{"formula": "orthorhombic Ca2 Hf1 O4", "sg": "Pbam, orthorhombic", "xc": "DFT-PBEsol", "bulk modulus [GPa]": 134}
{"formula": "tetragonal Co1 In5 La1", "sg": "P4/mmm, tetragonal", "case": "Y dopant on a La site, substitution level 1/4", "xc": "OFR2", "remark": "doubtful: it includes the strain energy of another functional's geometry", "substitution energy E_sub [eV]": 0.24}
{"formula": "orthorhombic Mg2 Rh1", "sg": "Cmcm, orthorhombic", "case": "(001)-oriented surface, 13.4 Å thick layer", "xc": "DFT (r2SCAN)", "surface energy γ [J m⁻²]": 0.93}
{"formula": "tetragonal Cu2 O2 Sc1 Se2 Y1", "sg": "P4mm, tetragonal", "case": "neutral Se vacancy (site 1 of 2), 32-atom supercell", "xc": "hybrid DFT (HSE06)", "calculated largest spacing between adjacent energy levels near the Fermi level [eV]": 1.522, "calculated HOMO-LUMO gap [eV]": 1.522}
{"formula": "Sn1 Ti1 Zr1", "case": "thin film exposing the (001) face, ~8 Å thick, indexed on the ordered crystal's axes, outermost Sn replaced by Si", "xc": "PBEsol+DMFT", "calculated bandgap energy [eV]": 0.00}
{"formula": "rhombohedral Pb3 S1 Sn2 Te4", "sg": "R3m, rhombohedral", "case": "(112̄0)-oriented surface, 6.7 Å thick layer", "xc": "DFT (r2SCAN)", "mean nearest-neighbour distance [Å]": 2.841, "film thickness (nucleus to nucleus) [Å]": 4.556, "closest atom–atom distance [Å]": 2.530}
{"formula": "AuGa2Se4", "sg": "P-42m", "case": "neutral Ga-on-Au antisite, 28-atom cell, from the pure elements", "xc": "DFT-PBEsol", "energy of formation [eV]": -1.84}
{"formula": "monoclinic Cl6 Mg1 Mn2", "sg": "C2/m, monoclinic", "case": "neutral Cl vacancy (next to 3 Mn), 36-atom host supercell, chemical potentials taken from the elemental phases", "xc": "hybrid DFT (HSE06)", "remark": "not the ground state; doubtful: it includes the strain energy of another functional's geometry", "energy of formation [eV]": 3.78}
{"formula": "SrCu", "sg": "Pnma", "case": "neutral Sr interstitial, 32-atom cell, Sr-rich", "xc": "DFT-PBEsol", "remark": "doubtful", "energy of formation [eV]": 2.02}
{"formula": "MgZn2V2O8", "sg": "C2/m", "xc": "DFT-PBEsol", "mean clamped-ion dielectric constant": 4.473, "long-wavelength index of refraction (isotropic average)": 2.115}
{"formula": "trigonal Al2 Ba1 Mg1 Zn2", "sg": "P3̄m1, trigonal", "case": "neutral Mg vacancy, 24-atom host supercell, chemical potentials taken from the elemental phases", "xc": "DFT-PBEsol", "remark": "doubtful", "energy of formation [eV]": 1.15}
{"formula": "triclinic Cd1 Hg2 Te5 Zn2", "sg": "P1, triclinic", "case": "Li dopant on a Zn site (site 2 of 2), substitution level 1/6", "xc": "BLYP", "remark": "doubtful: it includes the strain energy of another functional's geometry", "substitution energy E_sub [eV]": -0.54}
{"formula": "tetragonal Co1 La1 Sb2", "sg": "P4/nmm, tetragonal", "case": "(101)-oriented surface, 4.0 Å thick layer", "xc": "DFT (r2SCAN)", "density of states N(E) averaged over approximately EF ± 0.2 eV [states/eV per atom]": 0.547, "DOS spin polarization near EF [%]": -33.14, "largest local spin magnetic moment μ_spin [μB]": 1.320}
{"formula": "cubic In3 S4", "sg": "Fd3̄m, cubic", "xc": "PET-MAD-S 1.6 (machine-learned potential)", "arithmetic mean of the Voigt and Reuss shear moduli [GPa]": 16.82, "Young's modulus (Voigt–Reuss–Hill average) [GPa]": 46.24, "elastic stiffness c11 [GPa]": 77.45, "elastic stiffness c12 [GPa]": 53.43, "elastic stiffness c44 [GPa]": 21.08, "νH": 0.375}
{"formula": "monoclinic La1 Mo1 N3", "sg": "P2₁/m, monoclinic", "xc": "TM", "remark": "doubtful", "reciprocal of the direction-averaged inverse hole effective mass [m₀]": 1.548}
{"formula": "monoclinic Al8 Mn4 Sc1", "sg": "C2/m, monoclinic", "case": "Zn dopant on an Al site (12-fold site), substitution level 1/16", "xc": "optB86b-vdW", "density of states N(E) averaged over approximately EF ± 0.4 eV [states/eV per atom]": 0.694}